[HSE06 with spin-orbit coupling] Mg2SnSiN4 (Pmn21), plane: (1 0 0), donors: 10, acceptors: 10, bias: 0.6, permittivity: 11.3: computed smallest vertical gap relative to the band gap E_g = 0.00 eV, electron density-of-states effective mass on the n side = 0.30 m_0
[r2SCAN meta-GGA] CaAg₁₀Zn₂ intermetallic (Fmmm, #69), (101) surface: surface energy γ = 0.96 J m-2
[r2SCAN meta-GGA] Ca₂BiO₂(AsO₄) (Cmc2₁, #36): theoretical density = 5.20 g cm⁻³, E_compound − E_competing phases = -28 meV per atom, cohesive energy of the solid = 4.94 eV per atom
[r2SCAN+rVV10] barium silver thorium selenide (Ba₂Ag₂ThSe₅) (C2/m, #12): shear modulus = 20 GPa, E-modulus = 52 GPa
[Meep, on r2SCAN+rVV10 with the gap of HSE06] antifluorite magnesium silicide: efficiency of one zone of a flat lens at a wavelength of 532 nm = 46.6 %
[AMSET without the carriers' screening of phonons (r2SCAN's bands fitted to HSE06's, with spin-orbit coupling)] sodium indium chloride (NaInCl₃) (R3, #146): fraction of electron scattering due to polar phonons in the pure crystal at 900 K = 97 %, n-type power factor anisotropy at 900 K (AMSET, best-axis peak over worst-axis value at the same doping) = 1.1, AMSET-calculated best-axis power factor (PF) at 900 K, maximized over electron concentration = 0.6 μW/(cm K²), n-type electrical conductivity from AMSET at a carrier density of 10¹⁹ cm⁻³ and T = 900 K = 0.00 S/cm, AMSET-calculated mobility at 900 K for an electron concentration of 10¹⁹ cm⁻³ = 0.0 cm²/Vs
[r2SCAN meta-GGA] dibarium nitride (R-3m, #166): ρ(300 K) for 8 nm × 8 nm wire (r2SCAN, SOC-corrected where applicable) = 74.0 μΩ·cm, electron Drude lifetime τ_D at T = 300 K from r2SCAN, with spin–orbit correction if any = 15.2 fs, electrical resistivity due to phonon scattering at 77 K in the Ziman approximation, using r2SCAN with any correction for spin-orbit interaction = 11.04 μΩ·cm, Drude plasma energy at the r2SCAN level, with any correction for the spin-orbit interaction = 2.13 eV, (1/ρ)(dρ/dT) of the phonon-limited resistivity at 300 K in r2SCAN with any SOC correction = 0.369 % per K, ρ_max/ρ_min over crystal directions = 21.92
[r2SCAN meta-GGA] SrHg3 (P63/mmc): theoretical density = 10.52 g cm⁻³, E_compound − E_competing phases = -14 meV per atom, cohesive energy of the solid = 1.26 eV per atom, density of states at the Fermi level = 0.51 per eV per atom
[r2SCAN meta-GGA] L12-ordered Cu₃Ag(221) surface: work function φ = 4.46 eV
[r2SCAN+rVV10] ordered Bi₂Se₁.₅S₁.₅ (Pmc2₁, #26): theoretical density = 7.30 g cm⁻³, E_compound − E_competing phases = 11 meV per atom, cohesive energy of the solid = 3.19 eV per atom
[the Bethe-Salpeter equation for an X-ray absorption spectrum (on r2SCAN's bands)] strontium oxide (SrO₃) (Aea2, #41) (remark: at one of O's 2 sites): X-ray absorption cross section at the first maximum of the oxygen K edge from the Bethe–Salpeter equation = 5.50 Mb
[r2SCAN meta-GGA] Nb5Ge3 (I4/mcm): degree of current spin polarization (negative when minority-spin dominated) = 0.00 %, ħω_p (minimum over directions) = 2.75 eV, largest principal plasma frequency = 2.84 eV, ρλ = 22.4 10⁻¹⁶ Ω m², ρ × λ (best axis) = 20.8 10⁻¹⁶ Ω m², ρλ figure of merit along the least favorable axis = 26.6 10⁻¹⁶ Ω m²
[G0W0@r2SCAN] tantalum germanide (Ta₂Ge) (Pnma, #62): G0W0 quasiparticle lifetime of electrons 2 eV above the Fermi level = 11.3 fs, electron inelastic mean free path λ at 2 eV in the G0W0 approximation = 4.0 nm, electron inelastic mean free path λ at 5 eV in the G0W0 approximation = 0.7 nm, quasihole lifetime at 2 eV from one-shot GW = 12.7 fs, hole IMFP at 2 eV (G0W0) = 2.8 nm
[r2SCAN+rVV10] calcium indium phosphide (CaInP) (P4/nmm, #129): degree of current spin polarization (negative when minority-spin dominated) = 0.00 %, √⟨v_F²⟩ = 7.16 10⁵ m/s, ħω_p (minimum over directions) = 2.17 eV, ρλ = 29.9 10⁻¹⁶ Ω m², ρ × λ (best axis) = 23.4 10⁻¹⁶ Ω m², ρλ figure of merit along the least favorable axis = 67.1 10⁻¹⁶ Ω m²
[r2SCAN meta-GGA] Cu2InGaTe4 (I-42m): compression modulus = 52 GPa
[Meep, on r2SCAN with the gap of HSE06] zirconium vanadium fluoride (ZrVF₆) (Fm-3m, #225): wire grid polarizer contrast ratio at 365 nm = 9.4 dB, wire-grid transmittance T at λ = 365 nm = 70 %